DFT (r2SCAN) gives S substituting for Co at the coincidence interface of Si-terminated CoSi2(111) with Ta-terminated WC-type TaN(0001) (on the most loosely packed Co site, 0.86 nm²/solute, 7:12 matched surface cells, rotated 10.9°, TaN strained by -2.2%/-2.2%) (remark: not checked against measurements; an idealized interface, with no sites tried inside the TaN) a ΔE_seg from a substitutional site in bulk CoSi₂ (negative = attractive) of -0.08 eV.
DFT (r2SCAN) predicts that silicon substituting for cobalt at the Σ3 (112)[1-10] symmetric tilt grain boundary in fluorite CoSi₂ (antisite on the Co sublattice, 3.2 Å from the boundary plane, areal density 1/1.04 nm⁻²) (remark: not checked against measurements) has a ΔE_seg from a substitutional site in bulk CoSi₂ (negative = attractive) of 0.52 eV.